Compound  Space group  Case  Functional  Remark  ¹¹⁹Sn isotropic hyperfine parameter [MHz]  Axial component b of the tin-119 hyperfine tensor (A∥ = A_iso + 2b) [MHz]
rutile tin(IV) oxide  P4₂/mnm, tetragonal  complex formed by aluminum at the tin position and an oxygen vacancy defect, charge +2, spin 1/2, about Cs symmetry, nucleus: Sn with 6 O at 2.04 to 2.08 Å, 4.63 Å from the atom with the most spin  HSE  the isotropic part lacks core polarization  13.2  0.32
diamond cubic Si  Fd-3m  Sn on Si's site next to interstitial Si, charge +1, spin 1/2, about Cs symmetry, nucleus: Sn with 5 Si at 2.52 to 2.68 Å, part of the defect, 2.68 Å from the atom with the most spin  PBEsol on HSE06 geometries  this charge is never the stable one; rough, as it's sensitive to the k-mesh; the isotropic part lacks core polarization  -27.5  -3.33